Simulation summary

Formula; Symmetry; System; Theory; Remark; Substitution energy [eV]
ramsdellite titanium dioxide; -; substitutional As impurity at the O site (site 1 of 2), on 1 of 16 sublattice sites; r2SCAN+D3(BJ)-ATM; -; 7.20
Sr4Hf3TiO12; P-1; F substituting for O (site 5 of 6), 1 in 24; SevenNet-l3i5+D3(BJ) (machine-learned potential); -; 0.04
Cu3Au-type MnPt₃; -; substitutional Pd impurity at the Pt site, on 1 of 24 sublattice sites; PET-OMat-S (machine-learned potential); -; 0.14
La₂LuScO₆; P6̄m2; substitutional Cl impurity at the O site (next to 3 Lu), on 1 of 24 sublattice sites; SOGGA; doubtful: it includes the strain energy of another functional's geometry; 3.60
RuCoNi₂Al₄; P4/mmm; substitutional Ir impurity at the Ru site, on 1 of 4 sublattice sites; LDA; doubtful: it includes the strain energy of another functional's geometry; -0.39
Hf2CoAl8; Cmmm; Sn substituting for Al (site 1 of 3), 1 in 24; HSE06; -; 1.08
CaTiGeO₅; C2/c; substitutional Ta impurity at the Ti site, on 1 of 4 sublattice sites; SOGGA11; doubtful: it includes the strain energy of another functional's geometry; 0.61
GaSiTe₄; I4̄; substitutional Zn impurity at the Ga site, on 1 of 8 sublattice sites; r2SCAN; -; 0.50
lithium borocarbide; P6₃/mmc; substitutional Cd impurity at the B site, on 1 of 18 sublattice sites; PBEsol; -; 7.91
MgZr₂N₃; Pnma; substitutional Sn impurity at the Mg site, on 1 of 8 sublattice sites; PBEsol; -; 3.92
YAg₅Al₇; C2; substitutional Ga impurity at the Al site (next to 6 Ag, 7 Al and 1 Y), on 1 of 14 sublattice sites; r2SCAN+SOC; doubtful: it includes the strain energy of another functional's geometry; 0.02
Ir3RhAl4; I4/mmm; Pb substituting for Al, 1 in 16; SG4; doubtful: it includes the strain energy of another functional's geometry; 4.35